DFT results

According to r2SCAN meta-GGA, Hf-site Si complexed with Hf-site Nb in monoclinic hafnium oxide has a pair binding energy (Nb_{Hf}⁺¹ + Si_{Hf}⁺¹ -> (Nb_{Hf}–Si_{Hf})⁺², positive = bound) of 0.12 eV, a pair binding energy (Nb_{Hf}⁺¹ + Si_{Hf}⁰ -> (Nb_{Hf}–Si_{Hf})⁺¹, positive = bound) of 0.36 eV, a pair binding energy (Nb_{Hf}⁰ + Si_{Hf}⁰ -> (Nb_{Hf}–Si_{Hf})⁰, positive = bound) of 0.08 eV, a pair binding energy (Nb_{Hf}⁻¹ + Si_{Hf}⁰ -> (Nb_{Hf}–Si_{Hf})⁻¹, positive = bound) of 0.20 eV and a pair binding energy (Nb_{Hf}⁻¹ + Si_{Hf}⁻¹ -> (Nb_{Hf}–Si_{Hf})⁻², positive = bound) of 0.01 eV. At the r2SCAN meta-GGA level, Nb on Mo's site next to O on S's site in 2H-MoS2 (P63/mmc) shows a pair binding energy (Nb_{Mo}⁻¹ + O_{S}⁰ -> (Nb_{Mo}–O_{S})⁻¹, positive = bound) of 0.22 eV. At the HSE06 hybrid DFT level, an interstitial H atom complexed with Zr-site Sc in monoclinic zirconia shows a pair binding energy (Fermi energy at mid-gap, positive = bound) of 0.44 eV, a pair binding energy (Fermi energy at the conduction band edge, positive = bound) of -0.09 eV and a pair binding energy (neutral pair from neutral constituents, positive = bound) of 4.87 eV. According to HSE06 hybrid DFT, Si-site Sn complexed with Si-site Ga in α-quartz silica (P3₂21, trigonal) has a pair binding energy (Fermi energy at mid-gap, positive = bound) of -0.05 eV and a pair binding energy (neutral pair from neutral constituents, positive = bound) of 0.16 eV. According to r2SCAN meta-GGA, an interstitial H atom complexed with In-site Zr in cubic indium oxide has a pair binding energy (Zr_{In}⁺¹ + Hᵢ⁺¹ -> (Zr_{In}–Hᵢ)⁺², positive = bound) of -0.33 eV. According to HSE06 hybrid DFT, an Al vacancy defect complexed with Al-site Ga in theta-alumina (C2/m, monoclinic) has a pair binding energy (neutral pair from neutral constituents, positive = bound) of -0.17 eV. At the HSE06 hybrid DFT level, C on Si's site next to a vacancy of Si in zinc-blende SiGe (F-43m) (an ordered alloy) (remark: C_Si–v_Si can rearrange into a lower defect; C_Si(0) can rearrange into a lower defect) shows a pair binding energy (C_{Si}⁰ + Vac_{Si}⁺¹ -> (C_{Si}–Vac_{Si})⁺¹, positive = bound) of 0.14 eV and a pair binding energy (C_{Si}⁰ + Vac_{Si}⁻¹ -> (C_{Si}–Vac_{Si})⁻¹, positive = bound) of 0.08 eV. According to PBE0, N on O's site next to a vacancy of La in hexagonal La2O3 (P-3m1) has a pair binding energy (N_{O}⁰ + Vac_{La}⁻³ -> (N_{O}–Vac_{La})⁻³, positive = bound) of 0.04 eV and a pair binding energy (N_{O}⁻¹ + Vac_{La}⁻³ -> (N_{O}–Vac_{La})⁻⁴, positive = bound) of -0.71 eV. At the r2SCAN meta-GGA level, a Si vacancy defect complexed with Si-site P in beta-silicon nitride (P6₃/m, hexagonal) (remark: the host may rearrange around P_Si–v_Si(0); P_Si–v_Si can rearrange into a lower defect; v_Si can rearrange into a lower defect) shows a pair binding energy (P_{Si}⁺¹ + Vac_{Si}⁻¹ -> (P_{Si}–Vac_{Si})⁰, positive = bound) of 1.54 eV. At the PBE0 level, an O vacancy defect complexed with Hf-site W in HZO (Pc, monoclinic) (modeled as an ordered alloy) (remark: some electrons of W_Hf–v_O(-4) may be the host's own; some electrons of W_Hf(-3) may be the host's own) shows a pair binding energy (W_{Hf}⁻³ + Vac_{O}⁻¹ -> (W_{Hf}–Vac_{O})⁻⁴, positive = bound) of 1.53 eV. According to r2SCAN meta-GGA, an O vacancy defect complexed with Ti-site Ga in rutile titanium dioxide (P4₂/mnm, tetragonal) (remark: sensitive to the host's soft mode) has a pair binding energy (Ga_{Ti}⁻¹ + Vac_{O}⁺² -> (Ga_{Ti}–Vac_{O})⁺¹, positive = bound) of 0.25 eV. According to r2SCAN meta-GGA, Al-site Si complexed with La-site Ca in rhombohedral lanthanum aluminate has a pair binding energy (Ca_{La}⁻¹ + Si_{Al}⁺¹ -> (Ca_{La}–Si_{Al})⁰, positive = bound) of 0.16 eV. According to r2SCAN meta-GGA, an interstitial F atom complexed with the C self-interstitial in 4H-silicon carbide (P6₃mc, hexagonal) (remark: the host may rearrange around C_i–F_i(0)) has a pair binding energy (Cᵢ⁺¹ + Fᵢ⁻¹ -> (Cᵢ–Fᵢ)⁰, positive = bound) of 1.33 eV. According to HSE06 hybrid DFT, Hf-site Ti complexed with Si-site P in hafnium silicate (I4₁/amd, tetragonal) has a pair binding energy (P_{Si}⁺¹ + Ti_{Hf}⁰ -> (P_{Si}–Ti_{Hf})⁺¹, positive = bound) of 0.12 eV, a pair binding energy (P_{Si}⁺¹ + Ti_{Hf}⁻¹ -> (P_{Si}–Ti_{Hf})⁰, positive = bound) of 0.55 eV, a pair binding energy (P_{Si}⁺¹ + Ti_{Hf}⁻² -> (P_{Si}–Ti_{Hf})⁻¹, positive = bound) of 1.02 eV, a pair binding energy (P_{Si}⁻¹ + Ti_{Hf}⁻¹ -> (P_{Si}–Ti_{Hf})⁻², positive = bound) of 0.14 eV and a pair binding energy (P_{Si}⁻¹ + Ti_{Hf}⁻² -> (P_{Si}–Ti_{Hf})⁻³, positive = bound) of 0.10 eV. According to HSE06 hybrid DFT, Zn-site Li complexed with O-site Cl in wurtzite zinc oxide (remark: Li_Zn probably holds its hole too weakly here) has a pair binding energy (Cl_{O}⁺¹ + Li_{Zn}⁻¹ -> (Cl_{O}–Li_{Zn})⁰, positive = bound) of 0.91 eV. According to HSE06 hybrid DFT, an O vacancy defect complexed with Ge-site P in quartz-type germanium dioxide (remark: the host may rearrange around P_Ge(-1)) has a pair binding energy (P_{Ge}⁻¹ + Vac_{O}⁰ -> (P_{Ge}–Vac_{O})⁻¹, positive = bound) of 0.02 eV.